First-principles data

RPBE run on Ti3InO6 (space group R3, rhombohedral) (remark: doubtful: it includes the strain energy of another functional's geometry) finished: energy of mixing from In2O3 and Ti2O3 in the R-3c structure = 75.12 meV/atom
SevenNet-0 (machine-learned potential) run on TiInO3 (space group R3c, rhombohedral) (remark: doubtful: the cell and its end members may not have kept one structure) finished: energy of mixing from In2O3 and Ti2O3 in the R-3c structure = 35.79 meV/atom